Simulation summary

Within r²SCAN, an oxygen–chlorine defect pair (O_i–Cl_C) in 4H-SiC (ground-state structure at each charge state q) (remark: not checked against measurements) is found to have a relaxation volume in charge state +1 with the Fermi level at the valence band maximum of 18.9 Å^3, a relaxation volume (charge state +1, electron reservoir at the CBM) of 19.2 Å^3, a strain derivative of the defect formation energy, dE_f/dε, for biaxial tension in the (001) plane, q = +1, E_F at the VBM of -481 meV/%, a strain derivative of the defect formation energy for uniaxial stress along [100] (tensile strain positive), charge state +1, E_F at the VBM, minimum over defect orientations of -238 meV/% and a formation energy change per unit tensile strain under [100] uniaxial stress, highest value over orientations, q = +1, E_F at the valence band maximum of -101 meV/%.
Within PBEsol at r2SCAN's lattice, a hydrogen–yttrium defect pair (H_i–Y_Hf) in ordered Hf0.5Zr0.5O2 (Pc) (polar orthorhombic phase, Hf and Zr in alternate (001) planes, charge 0, C1 symmetry, local vibrational mode: the 2nd highest of 2, a bend or wag of H across its bond to O) is found to have a harmonic vibrational frequency of 921 cm⁻¹.
the surface reaction C2H5_ads → CH3_ads + CH2_ads over Mo(321) was studied in optB88-vdW//rev-vdW-DF2 (remark: the same calculation in rev-vdW-DF2 missed its lab check), where its transition-state energy relative to the adsorbed reactant equals 1.42 eV.
the reaction Co(Cp)* + O* → Co(cyclo[CCHCHCHCH])* + OH* on Co(0001) was studied in RPBE//rev-vdW-DF2, where its E_TS − E_IS, with the reactants adsorbed separately as the initial state equals 1.63 eV.
Within HSE06, O on N's site next to O on N's site in beta-Si3N4 (P63/m) (in its lowest form at each charge) (remark: not checked against measurements) is found to have a lowest eigenvalue of the elastic dipole tensor in charge state 0 (positive for lattice expansion) of 2.1 eV, a median of the three elastic dipole tensor eigenvalues for the defect with charge 0 (positive when the crystal tends to expand) of 11.7 eV and a maximum eigenvalue of the elastic dipole tensor P_ij for q = 0 (positive = expansive) of 20.5 eV.
the 4-formula-unit SrTiO3 perovskite supercell with 1 Ba substituted for Sr ((001) film clamped to the lattice of SrRuO3, space group Pm, pseudocubic axes a ≤ b, single domain at 0 K and fixed strain) was studied in LDA (remark: the same calculation in r2SCAN+rVV10 missed its lab check; for one orientation of the dopants; the cell is polar, so this may be a frozen ferroelectric's response; its symmetry isn't settled; omits the quantum motion that keeps real SrTiO3 non-polar), where its minimum principal static relative permittivity equals 153, its lower bound on the middle principal static permittivity equals 480 and its static dielectric constant κ along the highest-permittivity principal axis equals 810.
Within PBEsol (partly with r2SCAN force constants) + T-matrix and Boltzmann transport, a vacancy on the Zr sublattice of monoclinic ZrO2 (P2_1/c) (charge state -4, free-carrier scattering neglected, defect concentration 1×10²⁰ cm⁻³, lattice parameters a < b < c) (remark: the same calculation in r2SCAN missed its lab check on dopants that give free carriers; the defect's scattering is probably a little low; the change in the bonds probably reaches beyond the atoms calculated; the host's anharmonic force constants fit less well than usual; a lower structure may have been missed; this charge state may not be the stable one) is found to have an a-axis phonon thermal conductivity at 300 K of 6.81 W m⁻¹ K⁻¹, a b-axis lattice thermal conductivity κ_lat at 300 K of 8.07 W m⁻¹ K⁻¹ and a lattice thermal conductivity κ_L along c* at 300 K of 6.15 W m⁻¹ K⁻¹.
The etch step (*Si)2(*SiF)SiF + H2O(g) → (*Si)2SiF(OH) + *SiHF (H2O breaking the Si-Si dimer bond) on F/Si(100)-(2×1) with F-Si-Si-F dimers (supercell cross-section 1.18 nm²) was studied in r2SCAN+rVV10 (remark: its k-points omit Γ, so the gap may be too wide), where its calculated thin-slab energy gap before the reaction step, taking surface states into account equals 1.43 eV, its calculated gap between the highest occupied and lowest unoccupied levels of the thin slab at the TS, including surface states equals 1.41 eV and its calculated bandgap of the thin slab with surface states in the adsorbed-product configuration equals 1.46 eV.